DFT results

HSE06 run on K3BrI2 (P-3m1) finished: calculated band gap = 4.52 eV
revPBE+SOC run on Pt2Si3 (P63/mmc), +1.6% biaxial strain in the (0001) plane finished: calculated band gap = 0.00 eV
PBE run on ordered BaAl0.25Ga0.75SiH (P3m1, no. 156) finished: calculated band gap = 0.53 eV
HSEsol run on AlGa2Sc3N6 (Cm, no. 8), at 8 GPa finished: calculated band gap = 3.16 eV
optB88-vdW run on ordered Cd0.5Hg0.5S0.5Se0.5 (R3m, no. 160) finished: calculated band gap = 0.00 eV
PBEsol run on BaAg2Se2 (P-3m1) finished: calculated band gap = 0.48 eV
r2SCAN run on HfPbH6 (C2/m, no. 12), on the lattice of CaHfH6 finished: calculated band gap = 0.00 eV
PBE run on TiHf2Se3Te3, two-dimensional structure, +1.5% biaxial strain in its plane finished: calculated band gap = 0.00 eV
WC run on MnSr2S4 (I4/mmm, no. 139), +3.6% biaxial strain in the (001) plane, other dimensions held finished: calculated band gap = 0.00 eV
r2SCAN run on hcp Zn, +2.25% biaxial strain in the (11-20) plane finished: calculated band gap = 0.00 eV; vs observed: unstrained Zn (P63/mmc): band gap 0 eV (a metal, no gap)
PBEsol run on ordered Sc0.5In0.5N (C2/m, no. 12), -2% biaxial strain in the (001) plane finished: calculated band gap = 1.50 eV
HSEsol run on AgO (P4_2/mmc, no. 131) finished: calculated band gap = 0.00 eV; vs observed: AgO (monoclinic, P21/c): band gap 0.7 eV
GLLB-SC run on ordered NaCl0.5Br0.5 (R-3m, no. 166), +2% biaxial strain in the (10-10) plane, other dimensions held finished: calculated band gap = 7.88 eV
HSE06@PBE run on Ge5SnN8 (I-4) finished: calculated band gap = 2.94 eV
PBE run on Hg5S3Te2 (R3m) finished: calculated band gap = 0.00 eV
LDA+SOC run on HfSeTe (P2/m, no. 10), -1.2% uniaxial strain along [100] finished: calculated band gap = 0.00 eV
PBEsol run on CdCl2, two-dimensional structure, +1% uniaxial strain in its plane, at right angles to a shortest lattice vector finished: calculated band gap = 3.97 eV
LDA run on TiSnPb2O6 (Pmm2, no. 25) finished: calculated band gap = 1.80 eV
HSE06@PBE run on ordered MgGe0.5Si0.5O3 (R3, no. 146) finished: calculated band gap = 6.54 eV
revPBE run on GaAuRe2 (P4/mmm, no. 123) finished: calculated band gap = 0.00 eV
LDA run on Mo3ReS4Se4 (Pm), -1.2% biaxial strain in the (001) plane finished: calculated band gap = 0.00 eV
HSE06@PBE run on NbTaO5 (Pmc2_1, no. 26), -1.5% uniaxial strain along [100] finished: calculated band gap = 3.83 eV
GW (G₀W₀@PBEsol) run on ordered Sc0.5Al0.5N (P3m1, no. 156), -3.6% uniaxial strain along [11-20], other dimensions held finished: calculated band gap = 4.43 eV
GW (G₀W₀@PBE) run on Al2GaPAs2 (P3m1, no. 156), -1% biaxial strain in the (0001) plane finished: calculated band gap = 1.73 eV
optB88-vdW run on Mg5CdTe6 (C2, no. 5), +2% uniaxial strain along [010] finished: calculated band gap = 0.42 eV
HSE06 run on Al4P3As (Amm2), +2.4% uniaxial strain along [010], other dimensions held finished: calculated band gap = 2.06 eV
GW (G₀W₀@PBE) run on 3C-SiC (F-43m), +1.5% biaxial strain in the (110) plane finished: calculated band gap = 1.99 eV; vs observed: unstrained SiC (3C, F-43m): band gap 2.2 eV (298 K)
HSE06@PBE run on ZrHfO3Te, two-dimensional structure finished: calculated band gap = 1.46 eV
PBEsol+U run on TiFeLiO4 (C2, no. 5) finished: calculated band gap = 2.00 eV
HSE06 run on ordered Sn0.1Si0.4Ge0.5 (I-4m2, no. 119), -1.5% biaxial strain in the (001) plane (remark: doubtful: the step to a band edge, which was taken from another method's bands, may not hold here) finished: calculated band gap = 0.86 eV
PBEsol run on LiC (Immm, no. 71), -1.2% biaxial strain in the (001) plane finished: calculated band gap = 3.04 eV
PBE run on HfTiN2 (C2/m), +2.4% biaxial strain in the (001) plane finished: calculated band gap = 0.00 eV